Ba-Ni-Ga compound BaNiGa in P2_13, #198
functional: DFT (r2SCAN)
mean atoms-in-molecules (AIM) charge on Ba: 1.16 e
mean atoms-in-molecules (AIM) charge on Ni: -0.78 e
mean atoms-in-molecules (AIM) charge on Ga: -0.38 e

Y4SiTeS2 in P2/m
functional: DFT (r2SCAN)
unscreened intraband plasma energy: 3.71 eV
minimum Drude plasma frequency over polarization directions: 2.93 eV
lowest-energy plasmon: 16.86 eV
solar absorptance at zero transmittance: 58 %
visible transmittance T_vis at a film thickness of 10 nm: 50 %
spectral extent of optical hyperbolicity: 0.00 eV

sodium strontium niobium phosphide Na5SrNbP4 in Cc, #9
functional: DFT (r2SCAN)
abs(CQ) for Nb: 13.0 MHz
highest pure quadrupole resonance frequency of niobium: 2.13 MHz

CeVSbO6 in P-31c
functional: r2SCAN+U
shear modulus of elasticity: 60.5 GPa
modulus of elasticity: 162 GPa
Poisson's ratio (μ): 0.34
crystal density: 5.92 g/cm^3
K: 164 GPa
universal anisotropic index: 0.75